Computed values

| Compound | Space group | Functional | Result |
|---|---|---|---|
| ZrTi3Ni12 intermetallic | No. 123 | r2SCAN | ε_2^inter(0.5 eV) 3.9; ε_2^inter(0.75 eV) 8.7; ε_2^inter(1 eV) 21; ε_2^inter(1.25 eV) 43; ε_2^inter(1.5 eV) 49; ε_2^inter(2 eV) 53 |
| Rh2Al | Cmcm | r2SCAN | ε_2^inter(3 eV) 12; ε_2^inter(5 eV) 5.7 |
| Pt2Sn5 | R-3m | r2SCAN | ε_2^inter(3 eV) 13; ε_2^inter(5 eV) 6.4 |
| Mo3B | Cmcm | r2SCAN | ε_2^inter(3 eV) 25; ε_2^inter(5 eV) 14 |
| TaRhPt intermetallic | No. 44 | r2SCAN | ε_2^inter(0.5 eV) 50; ε_2^inter(0.75 eV) 46; ε_2^inter(1 eV) 40; ε_2^inter(1.25 eV) 29; ε_2^inter(1.5 eV) 23; ε_2^inter(2 eV) 18 |
| PdCu2AgAu intermetallic | No. 12 | r2SCAN | ε_2^inter(0.5 eV) 57; ε_2^inter(0.75 eV) 18; ε_2^inter(1 eV) 9.2; ε_2^inter(1.25 eV) 10; ε_2^inter(1.5 eV) 13; ε_2^inter(2 eV) 12 |
| lanthanum magnesium phosphide LaMg5P4 | No. 164 | r2SCAN | ε_2^inter(3 eV) 4.4; ε_2^inter(5 eV) 15 |
| CaPd4ZnAl2 | R-3m | r2SCAN | ε_2^inter(0.5 eV) 86; ε_2^inter(0.75 eV) 45; ε_2^inter(1 eV) 17; ε_2^inter(1.25 eV) 13; ε_2^inter(1.5 eV) 11; ε_2^inter(2 eV) 11 |